Computed values

formula	space group	theory	atomic volume [A^3/atom]
TiCu2Si	F-43m, no. 216	LAK	13